Within r2SCAN meta-GGA, NbN (Fm-3m) (in compression along [111], other stresses relaxed) (remark: in r2SCAN the structure is unstable, or nearly so, even before it's strained) is found to have a separation of the niobium–nitrogen neighbours most extended by the load at 0% applied compressive strain of 2.206 Å, a separation of the niobium–nitrogen neighbours most extended by the load at 0.8% applied compressive strain of 2.205 Å, a separation of the niobium–nitrogen neighbours most extended by the load at 2% applied compressive strain of 2.203 Å, a separation of the niobium–nitrogen neighbours most extended by the load at 4% applied compressive strain of 2.200 Å, a separation of the niobium–nitrogen neighbours most extended by the load at 6% applied compressive strain of 2.197 Å and a separation of the niobium–nitrogen neighbours most extended by the load at 8% applied compressive strain of 2.196 Å.